Computed values

formula; system; theory; remark; result
the aqueous cleavage of the Si-N bond of SiF3-NHSiH3 (a cluster model of silicon nitride) by two HF; 3 further explicit waters, etchant at 1 mol/L, its parts already together, associative path; ωB97M-V/C-PCM//B3LYP-D4; "this method missed its lab check; no saddle was found, so a constrained structure stands in for it"; Gibbs energy of the fourth transition state relative to the separated reactants (Si-N breaks, 25 °C) -4.9 kJ/mol
the aqueous cleavage of the Si-N bond of Si(NH2)(OH)2-NHSiH3 (a cluster model of silicon nitride) by OH⁻; 3 further explicit waters, etchant at 1 mol/L, associative path; DLPNO-CCSD(T)/CBS//B3LYP-D4 plus ωB97M-V/SMD solvation; "this method missed its lab check; in ωB97M-V/SMD it lies below a neighboring minimum, so is no barrier from that side"; "Gibbs energy of the fourth transition state relative to the separated reactants (H transfer, 25 °C) 43.7 kJ/mol; Gibbs energy of the fifth transition state relative to the separated reactants (Si-N breaks and H transfer, 25 °C) 45.4 kJ/mol"
aqueous Si-Ge scission with HF2⁻ as the etching species (Si(GeH3)F2-GeH3 cluster for SiGe); with 3 extra explicit water molecules and 1 M etchant, via an associative route; LC-ωPBE-D3(BJ)/SMD//B3LYP-D4; this method missed its lab check; "Gibbs energy of the fourth transition state relative to the separated reactants (H transfer, 25 °C) 26.9 kJ/mol; Gibbs energy of the product complex relative to the separated reactants (25 °C) -109.2 kJ/mol"
Si–O bond cleavage in Si(OH)3-OAl(OH)2(H2O) (aluminum silicate cluster model) by HF in aqueous solution; with 3 extra explicit water molecules and 1 M etchant, via an associative route; PBE0-D3(BJ)/SMD//B3LYP-D4; "this method missed its lab check; includes the metal's uptake of water; the metal may hold too few waters; forms with a further bridge, which can be much lower, were left out"; "Gibbs energy of the fourth transition state relative to the separated reactants (2 H transfers, 25 °C) 20.6 kJ/mol; Gibbs energy of the fourth intermediate relative to the separated reactants (adduct, 25 °C) 8.4 kJ/mol; Gibbs energy of the fifth transition state relative to the separated reactants (Si-O breaks, 25 °C) 11.4 kJ/mol; Gibbs energy of the product complex relative to the separated reactants (25 °C) -15.7 kJ/mol"
aqueous cleavage of the Si-O bond of SiF3-OB(OH)3⁻ (a cluster model of borosilicate glass) by HF with H3O⁺; 3 more waters included explicitly, 1 mol dm⁻³ etchant with its components already associated, proceeds associatively; r²SCAN-D4/SMD//B3LYP-D4; this method missed its lab check; "Gibbs energy of the fourth transition state relative to the separated reactants (H transfer, 25 °C) -39.1 kJ/mol; Gibbs energy of the fourth intermediate relative to the separated reactants (adduct, 25 °C) -36.3 kJ/mol; Gibbs energy of the fifth transition state relative to the separated reactants (Si-O breaks, 25 °C) -22.5 kJ/mol; Gibbs energy of the product complex relative to the separated reactants (25 °C) -39.6 kJ/mol"
the aqueous cleavage of the Si-O bond of Si(OSiH3)2F-OSiH3 (a cluster model of SiO2) by NH3; 3 further explicit waters, etchant at 1 mol/L, associative path; r²SCAN-D4/SMD//B3LYP-D4; "this method missed its lab check; the vibrations don't confirm a saddle"; Gibbs energy of the fourth transition state relative to the separated reactants (Si-O breaks, 25 °C) 67.0 kJ/mol
Al–O bond rupture upon HF2⁻ attack on the Al-silicate model compound Al(OH)2(H2O)-OSi(OH)3 in aqueous media; pathway with the entering group first bound to the metal, at 1 M etchant with 3 more explicit waters; r²SCAN-D4/SMD//B3LYP-D4; "this method missed its lab check; in ωB97M-V/SMD it lies below a neighboring minimum, so is no barrier from that side; includes the metal's uptake of water; the metal may hold too few waters; forms with a further bridge, which can be much lower, were left out"; Gibbs energy of the fourth transition state relative to the separated reactants (Al-O breaks, 25 °C) -54.6 kJ/mol
aqueous cleavage of the Si-F bond of Si(OSiH3)3-F (a cluster model of fluorinated SiO2) by water; neat H₂O, associative path, 3 added explicit H₂O; DLPNO-CCSD(T)/CBS//B3LYP-D4 plus ωB97M-V/SMD solvation; this method missed its lab check; "Gibbs energy of the fourth transition state relative to the separated reactants (Si-F breaks and 2 H transfers, 25 °C) 85.2 kJ/mol; Gibbs energy of the product complex relative to the separated reactants (25 °C) 44.1 kJ/mol"
the aqueous cleavage of the Si-Si bond of SiH2(SiH3)-SiH3 (a cluster model of silicon) by water (helped by ethylenediamine); 3 further explicit waters, etchant at 1 mol/L, associative path; ωB97M-V/SMD//B3LYP-D4; this method missed its lab check; "Gibbs energy of the fourth transition state relative to the separated reactants (H transfer, 25 °C) 69.2 kJ/mol; Gibbs energy of the product complex relative to the separated reactants (25 °C) -43.7 kJ/mol"
Si nitride Si-N bond cleavage by F⁻ (Si(NH2)F2-N(SiH3)2 cluster, water as solvent); with 3 extra explicit water molecules and 1 M etchant, via an associative route; PBE0-D3(BJ)/SMD//B3LYP-D4; this method missed its lab check; "Gibbs energy of the fourth transition state relative to the separated reactants (Si-N breaks and H transfer, 25 °C) 36.1 kJ/mol; Gibbs energy of the product complex relative to the separated reactants (25 °C) -24.6 kJ/mol"
aqueous-phase acidic hydrolysis of the silicon–nitrogen bond by H3O⁺ in silicon nitride modeled as the Si(NH2)F2-NHSiH3 cluster; with 3 extra explicit water molecules and 1 M etchant, via an associative route; ωB97M-V/SMD//B3LYP-D4; this method missed its lab check; "Gibbs energy of the fourth transition state relative to the separated reactants (Si-O forms, 25 °C) -17.8 kJ/mol; Gibbs energy of the fourth intermediate relative to the separated reactants (adduct, 25 °C) -46.5 kJ/mol; Gibbs energy of the fifth transition state relative to the separated reactants (Si-N breaks and H transfer, 25 °C) -4.0 kJ/mol; Gibbs energy of the product complex relative to the separated reactants (25 °C) -75.2 kJ/mol"
Si-N hydrolysis reaction, assisted by H2PO4⁻, in aqueous etching of silicon nitride (modeled as a Si(NH2)3-NH2 cluster); with 3 extra explicit water molecules and 1 M etchant, via an associative route; ωB97M-V/SMD//B3LYP-D4; "this method missed its lab check; in ωB97M-V/SMD it lies below a neighboring minimum, so is no barrier from that side"; "Gibbs energy of the fourth transition state relative to the separated reactants (H transfer, 25 °C) 6.9 kJ/mol; Gibbs energy of the fifth transition state relative to the separated reactants (2 H transfers, 25 °C) -4.7 kJ/mol"
Si nitride Si-N bond cleavage by OH⁻ (Si(NH2)F2-N(SiH3)2 cluster, aqueous phase); with 3 extra explicit water molecules and 1 M etchant, via an associative route; ωB97M-V/C-PCM//B3LYP-D4; "this method missed its lab check; in ωB97M-V/SMD it lies below a neighboring minimum, so is no barrier from that side"; Gibbs energy of the fourth transition state relative to the separated reactants (H transfer, 25 °C) -5.1 kJ/mol
aqueous cleavage of the Al-O bond of Al(OH)2(H2O)-OSi(OH)3 (a cluster model of a silicate of Al) by HF2⁻ with NH4⁺; pathway with the new ligand coordinating to the metal first, 3 additional explicit waters, preformed etchant complex at 1 mol/L; ωB97M-V/SMD//B3LYP-D4; "this method missed its lab check; in ωB97M-V/SMD it lies below a neighboring minimum, so is no barrier from that side; includes the metal's uptake of water; the metal may hold too few waters; forms with a further bridge, which can be much lower, were left out"; Gibbs energy of the fourth transition state relative to the separated reactants (Al-O breaks, 25 °C) -46.8 kJ/mol
aqueous cleavage of the Si-O bond of SiF2-O in the ring SiF2O(SiH2O)3 (a cluster model of SiO2) by F⁻; with 3 extra explicit water molecules and 1 M etchant, via an associative route; ωB97M-V/SMD//B3LYP-D4; this method missed its lab check; "Gibbs energy of the fourth transition state relative to the separated reactants (Si-O breaks, 25 °C) 18.0 kJ/mol; Gibbs energy of the product complex relative to the separated reactants (25 °C) -9.1 kJ/mol"
H3PO4-assisted Si-N hydrolysis step in aqueous etching of SiCN (modeled by the Si(NH2)3-NHSi(CH3)3 cluster); with 3 extra explicit water molecules and 1 M etchant, via an associative route; r²SCAN-D4/SMD//B3LYP-D4; this method missed its lab check; "Gibbs energy of the fourth transition state relative to the separated reactants (Si-O forms, 25 °C) -33.5 kJ/mol; Gibbs energy of the fourth intermediate relative to the separated reactants (adduct, 25 °C) -67.4 kJ/mol; Gibbs energy of the fifth intermediate relative to the separated reactants (adduct, 25 °C) -83.4 kJ/mol; Gibbs energy of the sixth transition state relative to the separated reactants (H transfer, 25 °C) -82.5 kJ/mol; Gibbs energy of the sixth intermediate relative to the separated reactants (adduct, 25 °C) -104.2 kJ/mol; Gibbs energy of the seventh transition state relative to the separated reactants (Si-N breaks, 25 °C) -56.0 kJ/mol"
the aqueous cleavage of the Sn-O bond of Sn(CH3)(OH)2-OSn(OH)2CH3 (a cluster model of a tin-oxo resist) by oxalic acid; 3 further explicit waters, etchant at 1 mol/L, a path on which the metal first binds the new group; PBE0-D3(BJ)/SMD//B3LYP-D4; "this method missed its lab check; includes the metal's uptake of water; the metal may hold too few waters; forms with a further bridge, which can be much lower, were left out"; "Gibbs energy of the fourth transition state relative to the separated reactants (Sn-O breaks, 25 °C) -30.0 kJ/mol; Gibbs energy of the product complex relative to the separated reactants (25 °C) -48.7 kJ/mol"
aqueous-phase oxidation of Ge(SiH3)(OH)2-SiH3 (a cluster representing SiGe) at the Ge-Si bond by the HO2⁻ ion; 3 additional explicit water molecules, 1 M etchant, stepwise oxidation; DLPNO-CCSD(T)/CBS//B3LYP-D4 plus ωB97M-V/SMD solvation; this method missed its lab check; "Gibbs energy of the fourth transition state relative to the separated reactants (Ge-O forms and O-O breaks, 25 °C) 20.7 kJ/mol; Gibbs energy of the product complex relative to the separated reactants (25 °C) -466.9 kJ/mol"
cleavage of the Si–O bond by HF in water for the SiF3-OSi(OH)2F cluster model of SiO2; with 3 extra explicit water molecules and 1 M etchant, via an associative route; r²SCAN-D4/SMD//B3LYP-D4; this method missed its lab check; "Gibbs energy of the fourth transition state relative to the separated reactants (Si-O breaks, 25 °C) 10.3 kJ/mol; Gibbs energy of the product complex relative to the separated reactants (25 °C) -0.9 kJ/mol"
Si nitride Si-N scission by H2SO4 (Si(NH2)3-N(SiH3)2 cluster, aqueous phase); 3 more waters included explicitly, 1 mol dm⁻³ etchant with its components already associated, proceeds associatively; ωB97M-V/C-PCM//B3LYP-D4; this method missed its lab check; "Gibbs energy of the fourth transition state relative to the separated reactants (Si-O forms, 25 °C) -50.8 kJ/mol; Gibbs energy of the fourth intermediate relative to the separated reactants (adduct, 25 °C) -133.5 kJ/mol; Gibbs energy of the fifth transition state relative to the separated reactants (2 H transfers, 25 °C) -46.4 kJ/mol; Gibbs energy of the fifth intermediate relative to the separated reactants (adduct, 25 °C) -58.6 kJ/mol; Gibbs energy of the sixth transition state relative to the separated reactants (Si-N breaks, 25 °C) -57.4 kJ/mol; Gibbs energy of the product complex relative to the separated reactants (25 °C) -121.5 kJ/mol"
aqueous-phase acidic hydrolysis of the silicon–nitrogen bond by H3O⁺ in silicon nitride modeled as the Si(NH2)(OH)2-NHSiH3 cluster; with 3 extra explicit water molecules and 1 M etchant, via an associative route; ωB97M-V/C-PCM//B3LYP-D4; this method missed its lab check; "Gibbs energy of the fourth transition state relative to the separated reactants (Si-N breaks, 25 °C) -33.5 kJ/mol; Gibbs energy of the product complex relative to the separated reactants (25 °C) -59.4 kJ/mol"
silicon nitride wet-etch step in which H2O cleaves the Si-N bond of the model cluster Si(NH2)(OH)2-NH2 in aqueous solution; neat H₂O, associative path, 3 added explicit H₂O; PBE0-D3(BJ)/SMD//B3LYP-D4; this method missed its lab check; "Gibbs energy of the fourth transition state relative to the separated reactants (Si-N breaks, 25 °C) 0.2 kJ/mol; Gibbs energy of the product complex relative to the separated reactants (25 °C) -45.2 kJ/mol"
Si nitride Si-N scission by H2SO4 (Si(NH2)2(OH)-NHSiH3 cluster, aqueous phase); 3 more waters included explicitly, 1 mol dm⁻³ etchant with its components already associated, proceeds associatively; PBE0-D3(BJ)/SMD//B3LYP-D4; "this method missed its lab check; in ωB97M-V/SMD it lies below a neighboring minimum, so is no barrier from that side"; Gibbs energy of the fourth transition state relative to the separated reactants (H transfer, 25 °C) -78.2 kJ/mol
ethylenediamine-mediated aqueous Si–N bond hydrolysis in the Si(NH2)2F-NHSiH3 cluster model of SiN_x; with 3 extra explicit water molecules and 1 M etchant, via an associative route; PBE0-D3(BJ)/SMD//B3LYP-D4; "this method missed its lab check; in ωB97M-V/SMD it lies below a neighboring minimum, so is no barrier from that side"; Gibbs energy of the fourth transition state relative to the separated reactants (Si-N breaks, 25 °C) 16.9 kJ/mol
the aqueous cleavage of the Si-O bond of SiF3-OB(OH)3⁻ (a cluster model of borosilicate glass) by H3PO4; 3 further explicit waters, etchant at 1 mol/L, associative path; LC-ωPBE-D3(BJ)/SMD//B3LYP-D4; "this method missed its lab check; in ωB97M-V/SMD it lies below a neighboring minimum, so is no barrier from that side"; Gibbs energy of the fourth transition state relative to the separated reactants (2 H transfers, 25 °C) 0.5 kJ/mol
aqueous-phase reaction of HF, aided by H3O⁺, with the silicon nitride model compound Si(NH2)3-NHSiF3 to break the Si–N bond; 3 more waters included explicitly, 1 mol dm⁻³ etchant with its components already associated, proceeds associatively; LC-ωPBE-D3(BJ)/SMD//B3LYP-D4; this method missed its lab check; "Gibbs energy of the fourth transition state relative to the separated reactants (Si-F forms, 25 °C) -61.5 kJ/mol; Gibbs energy of the fourth intermediate relative to the separated reactants (adduct, 25 °C) -167.2 kJ/mol; Gibbs energy of the fifth transition state relative to the separated reactants (2 H transfers, 25 °C) -81.1 kJ/mol; Gibbs energy of the fifth intermediate relative to the separated reactants (adduct, 25 °C) -96.1 kJ/mol; Gibbs energy of the sixth transition state relative to the separated reactants (Si-N breaks, 25 °C) -88.5 kJ/mol; Gibbs energy of the product complex relative to the separated reactants (25 °C) -186.4 kJ/mol"
Si nitride Si-N scission by H3PO4 (Si(NH2)F2-N(SiH3)2 cluster, aqueous phase); with 3 extra explicit water molecules and 1 M etchant, via an associative route; ωB97M-V/SMD//B3LYP-D4; this method missed its lab check; "Gibbs energy of the fourth transition state relative to the separated reactants (H transfer, 25 °C) -16.0 kJ/mol; Gibbs energy of the fourth intermediate relative to the separated reactants (adduct, 25 °C) -25.9 kJ/mol; Gibbs energy of the fifth transition state relative to the separated reactants (H transfer, 25 °C) -19.4 kJ/mol; Gibbs energy of the fifth intermediate relative to the separated reactants (adduct, 25 °C) -34.7 kJ/mol; Gibbs energy of the sixth transition state relative to the separated reactants (Si-N breaks, 25 °C) -17.6 kJ/mol; Gibbs energy of the product complex relative to the separated reactants (25 °C) -47.2 kJ/mol"
Si–N bond cleavage in SiF3-N(SiH3)2 (a silicon nitride cluster model) by HF2⁻ with NH4⁺ in aqueous solution; 3 more waters included explicitly, 1 mol dm⁻³ etchant with its components already associated, proceeds associatively; ωB97M-V/C-PCM//B3LYP-D4; this method missed its lab check; "Gibbs energy of the fourth transition state relative to the separated reactants (Si-N breaks, 25 °C) -45.7 kJ/mol; Gibbs energy of the product complex relative to the separated reactants (25 °C) -61.6 kJ/mol"
aqueous Si-O scission with HF2⁻ as the etching species (Si(OH)F2-OSiH3 cluster for SiO2); with 3 extra explicit water molecules and 1 M etchant, via an associative route; LC-ωPBE-D3(BJ)/SMD//B3LYP-D4; this method missed its lab check; "Gibbs energy of the fourth transition state relative to the separated reactants (Si-O breaks, 25 °C) 14.2 kJ/mol; Gibbs energy of the product complex relative to the separated reactants (25 °C) -7.6 kJ/mol"
Ge–Ge bond rupture on HF2⁻ attack in aqueous medium (germanium represented by the cluster GeF3–GeH3); with 3 extra explicit water molecules and 1 M etchant, via an associative route; r²SCAN-D4/SMD//B3LYP-D4; this method missed its lab check; "Gibbs energy of the fourth transition state relative to the separated reactants (2 H transfers, 25 °C) 99.5 kJ/mol; Gibbs energy of the product complex relative to the separated reactants (25 °C) -15.4 kJ/mol"
reaction of NH3 with Ge(OH)3–OSiH3 (model compound for oxidized SiGe) that cleaves the Ge–O linkage in aqueous solution; with 3 extra explicit water molecules and 1 M etchant, via an associative route; r²SCAN-D4/SMD//B3LYP-D4; "this method missed its lab check; in ωB97M-V/SMD it lies below a neighboring minimum, so is no barrier from that side"; Gibbs energy of the fourth transition state relative to the separated reactants (Ge-O breaks, 25 °C) 39.4 kJ/mol
aqueous cleavage of the Si-O bond of SiF2-O in the ring SiF2O(SiH2O)3 (a cluster model of SiO2) by acid hydrolysis with H3O⁺; with 3 extra explicit water molecules and 1 M etchant, via an associative route; ωB97M-V/C-PCM//B3LYP-D4; "this method missed its lab check; in ωB97M-V/SMD it lies below a neighboring minimum, so is no barrier from that side; probably too high, as the hydronium must stay beside the bond"; Gibbs energy of the fourth transition state relative to the separated reactants (Si-O breaks, 25 °C) 86.6 kJ/mol